Computed values

Calculations on MoSTe (space group P-3m1, No. 164) ((0001) biaxial strain ε_∥ = -0.8%, ordered-cell indexing) with r2SCAN+rVV10 yield a theoretical occupied-unoccupied gap of 0.139 eV.
With PBE, we obtain for P at the O position (P_O) (site 1 of 2) in PbAl2SnO6 (space group R3, No. 146) (with 8.33% phosphorus) a theoretical occupied-unoccupied gap of 0.105 eV.
With HSE06, we obtain for palladium ditelluride (space group Pa-3, No. 205) (remark: doubtful) a theoretical occupied-unoccupied gap of 0.171 eV.
With PBE, we obtain for a neutral Si vacancy (V_Si) in 3C-silicon carbide (space group F-43m, No. 216) (32-atom supercell) a theoretical occupied-unoccupied gap of 0.000 eV.
With mBJ, we obtain for In at the Pb position (In_Pb) in cotunnite (lead(II) chloride) (1 out of 8) a theoretical occupied-unoccupied gap of 1.259 eV.
Calculations on a neutral Sb-on-Ga antisite (site 3 of 3) in GaAlSb2 (space group P3m1) (36-atom cell) with PBEsol yield a theoretical occupied-unoccupied gap of 0.000 eV.
Calculations on InGa5P5Sb (space group P3m1, No. 156) with PBEsol+D3 yield a theoretical occupied-unoccupied gap of 0.028 eV.
With BLYP, we obtain for the neutral O self-interstitial (O_i) in copper(I) oxide (space group Pn-3m, No. 224) (24-atom supercell) (remark: doubtful: the moment doesn't fit the electron count, so bands are partly filled on this k-mesh) a theoretical occupied-unoccupied gap of 0.000 eV.